Computed values

r2SCAN+D3(BJ) run on Hf2Te3Se3 [Pm] finished: bulk modulus = 38 GPa
GGA-PBEsol run on Zr2PdNiCu2Ga2 [P-4m2], Al-for-Ga substitution (AlGa), 1 out of 8 finished: density of states within about 0.4 eV of the Fermi level = 0.421 states/eV per atom
GGA-PBEsol run on CrNi3S4 [P-43m] finished: density of states within about 0.4 eV of the Fermi level = 0.801 states/eV per atom, largest spin moment on one atom = 0.007 μB
HSE06 run on wurtzite gallium arsenide, Te-for-Ga substitution (TeGa), 1 out of 18 finished: calculated gap between filled and empty levels = 0.246 eV, net spin moment of the cell = 1 μB, largest spin moment on one atom = 0.245 μB
rMS-RPBEl run on Si2CGe(100) surface [C2], thickness t = 17.2 Å finished: electron affinity = 4.51 eV
rev-vdW-DF2 run on D019 Ti3Sn [P63/mmc], (10-10) surface, 5.1 Å film finished: work function = 4.59 eV
GGA-PBEsol run on zinc indium selenide [P-42m] finished: lattice constant a = 5.744 Å, lattice constant c = 5.634 Å, density = 5.457 g/cm³, mean distance to the nearest neighbour = 2.504 Å, mean distance from Se to its 3 nearest neighbours = 2.557 Å [experimental value: ZnIn2Se4 (defect chalcopyrite, I-4): density 5.36 g/cm³ (298 K)]
B3LYP run on Fr2TaSCl5 [I4mm], Se-for-Cl substitution (SeCl) (site 1 of 2), 1 out of 20 finished: calculated gap between filled and empty levels = 1.699 eV, net spin moment of the cell = 1 μB, largest spin moment on one atom = 0.521 μB
GGA-PBEsol run on CaRhCoP2(100) surface [I-4m2], thickness t = 5.8 Å finished: mean distance to the nearest neighbour = 2.337 Å, distance between the film's outermost nuclei = 4.564 Å, shortest distance between two atoms = 2.112 Å
r²SCAN run on CuHgF5 [P-1], Cd-for-Hg substitution (CdHg), 1 out of 4 finished: net spin moment of the cell = 0.000 μB, largest spin moment on one atom = 1.085 μB
MS0 run on CsNa2As [Pmmn], neutral As vacancy, 32-atom cell, from the pure elements (remark: doubtful: it includes the strain energy of another functional's geometry) finished: defect formation energy = 2.85 eV
r²SCAN run on ZrRhAs(010) surface [Pnma], thickness t = 5.9 Å finished: surface energy = 2.01 J/m²